DFT results

HSE06-D3(BJ)//r2SCAN+rVV10 with a ωB97M-V cluster correction gives the reaction SbH3(g) → SbH2* + H* (dissociative adsorption) at two bonded surface atoms (bare Si and bare Si) on otherwise H-passivated Si(110) surface (lateral cell area of 1.25 nm²) (remark: not checked against measurements) an adsorption energy before reaction (negative if bound) of -0.58 eV and an overall reaction energy, from the separated reactants to the product of -2.86 eV.